Within PET-OMat-S (machine-learned potential), AuHfMnRh (space group F-43m) is found to have a wavenumber of the lowest-lying optical phonon at the Brillouin zone centre (negative if imaginary) of 62.88 1/cm.
HfInZr (space group P4/nmm) was studied in DFT-PBEsol, where its wavenumber of the lowest-lying optical phonon at the Brillouin zone centre (negative if imaginary) equals 68.28 1/cm.